We ran r²SCAN+rVV10 on the band of the symmetric N-C stretch of CH3 bonded to N (one mode per cell) at the reacting site before the step O-Hf(C5H5)(NMe2)(OH)* + H2O → O-Hf(C5H5)(OH)2* + HNMe2 (earlier: HfCp(NMe2)3 binds at O-H and loses NMe2 as HNMe2, then H2O replaces the grafted group's NMe2 with OH, releasing HNMe2) on alpha-cristobalite SiO2 (101) surface carrying 4.9 × 10¹⁴ single silanols/cm² (A_cell = 1.6 nm²) and found that its mean bond length ⟨r⟩ of the stretching bonds is 1.458 Å, its Cartesian interatomic force constant along the bond is 19.5 eV/Å² and its relative contribution of the named vibration to the band is 71 %.